| Formula | Case | Functional | Remark | ¹⁷O quadrupolar coupling constant C_Q [MHz] | Asymmetry parameter of the nuclear quadrupole interaction |
|---|---|---|---|---|---|
| low-density non-crystalline InGaZnO₄ (mass density 5.24 g/cm³) | O atom (bonded to 1 In and 2 Zn; to 2 In and 2 Zn without the defect; 2.89 Å from the defect) at interstitial H (charge -1; as a hydroxyl; nearest metals Ga at 2.5 Å, In at 2.6 Å, Zn at 2.8 Å, In at 3.0 Å and In at 3.1 Å) | r2SCAN | such values missed their lab check; a learned potential made the glass; metals trap two of the electrons, and in HSE06 such forms are almost never as stable as charge +1; the sign means little, as η is near 1 | 4.94 | 0.90 |